LAK on r2SCAN geometries predicts that ZnO (P63mc) with As on 6.25% of the Zn sites (2.6×10²¹ cm⁻³) (periodic array of neutral dopants, at the undoped r2SCAN lattice, site symmetry m, no spin-orbit coupling) (remark: not checked against measurements) has a band-unfolding weight on the Fermi surface of 61 %, an As character of the band at the Fermi surface of 7.5 % and a projected weight of the undoped band on the atom to be replaced, at the Fermi surface of 2.7 %.

TASK on r2SCAN geometries gives SiGe (space group F-43m) doped with 3.7×10²⁰ cm⁻³ Zn occupying 1.56% of the Ge sublattice (non-SOC calculation, ordered alloy host at its undoped r2SCAN lattice constants, periodic neutral impurity array) (remark: not checked against measurements) a band-unfolding weight on the Fermi surface of 53 %, a Zn character of the band at the Fermi surface of 9.1 % and a projected weight of the undoped band on the atom to be replaced, at the Fermi surface of 1.0 %.